formula; symmetry; system; functional; remark; isotropic part of the hyperfine interaction with cadmium-111 [MHz]; b(¹¹¹Cd) [A∥ = a + 2b] [MHz]
diamond cubic Si; Fd-3m; interstitial Cd, charge +1, spin 1/2, about Td symmetry, nucleus: Cd with 10 Si at 2.53 to 2.80 Å, part of the defect and with the most spin; hybrid DFT (HSE06); "this charge is never the stable one; probably depends on the cell's size; the isotropic part lacks core polarization"; -3663; 0.00